r2SCAN-L predicts that Ta2IrAl3 in P63/mmc (at 16 GPa) has a density of states within about 0.4 eV of the Fermi level of 0.489 states/eV per atom.
AM05 gives LTO CuLa2O4 a density of states within about 0.4 eV of the Fermi level of 0.150 states/eV per atom.
v2-sregTM gives ordered TiSe1.5Te0.5 in P-6m2 (under uniaxial strain of -1.2% in the [0001] direction) a density of states within about 0.4 eV of the Fermi level of 0.613 states/eV per atom.
r2SCAN meta-GGA predicts that Co3FeSi2 in Cm (Cm-ordered, unlike-pair fraction 53%) has a density of states within about 0.4 eV of the Fermi level of 0.575 states/eV per atom, a spin polarisation near the Fermi level of -31.86 % and a largest spin moment on one atom of 1.953 μB.
r2SCAN meta-GGA predicts that C8Si4TaTi3 in R3m (P = 4 GPa) has a density of states within about 0.4 eV of the Fermi level of 0.163 states/eV per atom.
rev-vdW-DF2 predicts that Mo2S8TaW in Cm has a density of states within about 0.4 eV of the Fermi level of 0.280 states/eV per atom.
HISS gives BaFeCoP2 in I-4m2 a density of states within about 0.4 eV of the Fermi level of 0.266 states/eV per atom.
DFT (PBEsol) predicts that BC2Ni3Sc6Zn3 in C2/m has a density of states within about 0.4 eV of the Fermi level of 0.728 states/eV per atom.